DFT results

| compound | case | functional | remark | result |
|---|---|---|---|---|
| gas-phase reaction LaCp3 → LaCp2 + Cp | - | PBE0-D3(BJ) | not checked against measurements | reaction entropy at 298 K and 1 bar 226 J/(mol K) |
| gas-phase reaction Si(CH$_{3}$)$_{3}$(N(CH$_{3}$)$_{2}$) + PH$_{3}$ → CH$_{3}$Si(CH$_{3}$)$_{2}$PH$_{2}$ + HN(CH$_{3}$)$_{2}$ | - | ωB97X-D3(BJ) | - | reaction entropy at 298 K and 1 bar 20.5 J/(mol K); zero-point contribution to the reaction enthalpy 10.3 kJ/mol |
| gas-phase protolysis SiH(CH$_{3}$)$_{2}$(N(CH$_{3}$)$_{2}$) + H$_{2}$ → SiH$_{2}$(CH$_{3}$)(N(CH$_{3}$)$_{2}$) + CH$_{4}$ | - | ωB97X-D3(BJ) | - | reaction entropy at 298 K and 1 bar 15.5 J/(mol K); zero-point contribution to the reaction enthalpy 15.7 kJ/mol |
| gas-phase reaction SiF$_{4}$ + CH$_{3}$SH → SiF$_{3}$SCH$_{3}$ + HF | - | ωB97X-D3(BJ) | - | reaction entropy at 298 K and 1 bar -0.6 J/(mol K); zero-point contribution to the reaction enthalpy -0.8 kJ/mol |
| the gas-phase ligand exchange HfH(CH3O)3 + AlH3 → HfH2(CH3O)2 + AlH2(CH3O) | - | ωB97X-D3(BJ) | - | reaction entropy at 298 K and 1 bar 32.7 J/(mol K); zero-point contribution to the reaction enthalpy 3.4 kJ/mol |
| WO(OH)3Cl + H2O → WO(OH)4 + HCl (gas-phase protonolysis) | - | ωB97X-D3(BJ) | - | reaction entropy at 298 K and 1 bar -2.6 J/(mol K); zero-point contribution to the reaction enthalpy -5.2 kJ/mol |
| gas-phase reaction WF$_{4}$I$_{2}$ + HI → WF$_{3}$I$_{3}$ + HF | - | ωB97X-D3(BJ) | - | reaction entropy at 298 K and 1 bar 9.1 J/(mol K); zero-point contribution to the reaction enthalpy 4.9 kJ/mol |
| the gas-phase ligand exchange RhCl(CO)2 + GeH4 → RhH(CO)2 + GeH3Cl | - | ωB97X-D3(BJ) | - | reaction entropy at 298 K and 1 bar 22.8 J/(mol K); zero-point contribution to the reaction enthalpy -0.6 kJ/mol |
| vapor-phase conversion of InH$_{2}$Cl and BH$_{3}$ into InH$_{3}$ and BH$_{2}$Cl by exchange of ligands | - | ωB97X-D3(BJ) | - | reaction entropy at 298 K and 1 bar -0.8 J/(mol K); zero-point contribution to the reaction enthalpy -3.1 kJ/mol |
| gas-phase reaction MoF4 + NH3 → MoF3(NH2) + HF | - | PBE0-D3(BJ) | not checked against measurements | reaction entropy at 298 K and 1 bar 8 J/(mol K) |
| the gas-phase oxidative addition Mo(CH2CHCHCH2)2 + CH4 → MoH(CH2CHCHCH2)2(CH3) | - | ωB97X-D3(BJ) | - | reaction entropy at 298 K and 1 bar -170.0 J/(mol K); zero-point contribution to the reaction enthalpy 9.2 kJ/mol |
| gas-phase reaction AlH(CH$_{3}$)$_{2}$ + CH$_{3}$SH → AlH(CH$_{3}$S)(CH$_{3}$) + CH$_{4}$ | - | ωB97X-D3(BJ) | - | reaction entropy at 298 K and 1 bar -31.7 J/(mol K); zero-point contribution to the reaction enthalpy 8.3 kJ/mol |
| the gas-phase silylation Ir(hfac)(CO)2 + Si2H6 → Ir(SiH3)(CO)2 + SiH3OC(CF3)(CHC(CF3)(O)) | hfac: hexafluoroacetylacetonate | ωB97X-D3(BJ) | - | reaction entropy at 298 K and 1 bar 48.3 J/(mol K); zero-point contribution to the reaction enthalpy 1.4 kJ/mol |
| the gas-phase silylation NiCl2 + SiHCl3 → Ni(SiCl3)Cl + HCl | - | ωB97X-D3(BJ) | an atom bridges the metal and another atom in the product | reaction entropy at 298 K and 1 bar -11.5 J/(mol K); zero-point contribution to the reaction enthalpy -5.2 kJ/mol |
| gas-phase reaction Hf(CH$_{3}$O)Cl$_{3}$ + CH$_{3}$OH → Hf(CH$_{3}$O)$_{2}$Cl$_{2}$ + HCl | - | ωB97X-D3(BJ) | - | reaction entropy at 298 K and 1 bar -10.9 J/(mol K); zero-point contribution to the reaction enthalpy -11.1 kJ/mol |
| gas-phase ligand exchange Ru(CH3)Cp(CO)2 + Zn(C2H5)2 → Ru(C2H5)Cp(CO)2 + Zn(C2H5)(CH3) | - | ωB97X-D3(BJ) | - | reaction entropy at 298 K and 1 bar 2.2 J/(mol K); zero-point contribution to the reaction enthalpy -0.7 kJ/mol |